LAK on r²SCAN geometries run on reduced-density amorphous InGaZnO4 (ρ = 4.75 g cm⁻³), Ga atom (bonded to 4 O; 3.10 Å from the defect) at interstitial H (charge -1; as H on metal; nearest metals In at 1.9 Å, Zn at 1.9 Å, In at 2.3 Å, Ga at 3.1 Å and In at 3.3 Å) (remark: such values missed their lab check; a learned potential made the glass; usually not the lowest form at this charge; includes a lasting rearrangement of the glass) finished: quadrupole coupling C_Q of ⁷¹Ga = 23.1 MHz
r²SCAN with semicore states run on non-crystalline Ga2O3, Ga atom (bonded to 4 O at 1.82 to 1.87 Å) (the highest in coupling of 3 such), quenched sample no. 2, free of defects (remark: such values missed their lab check; a learned potential made the glass) finished: quadrupole coupling C_Q of ⁷¹Ga = 20.2 MHz